DFT results

Crystal	System	Functional	Remark	Dopant-induced change in the vacuum energy difference across the slab (surface with higher E$_{vac}$ before doping minus the opposite surface) [eV]
unsupported (001) nanosheet comprising 6 cationic layers of m-Hf$_{0.5}$Zr$_{0.5}$O$_2$ (P21/c)	Hf and Zr planes in alternation, 2×1 cell, bare slab, 2 Lu substituted for Hf and 1 O vacancy per 53 Å² cell, dopants at mid-thickness	LDA on r2SCAN+rVV10 geometries	not checked against measurements; its sign can depend on which middle layer the dopants took	0.13
free-standing (101) slab of tetragonal (P42/nmc) Hf$_{0.5}$Zr$_{0.5}$O$_2$ with 6 cation layers	indexed on a 3.6 × 3.6 × 5.2 Å cell, Hf and Zr in alternate planes, with 2 H2O taken up on each face, doped with 2 Y for Hf and 1 O vacancy per 45 Å² cell, dopants in the middle layers	r2SCAN+rVV10	not checked against measurements; sensitive to the arrangement of H; its sign can depend on which middle layer the dopants took	0.25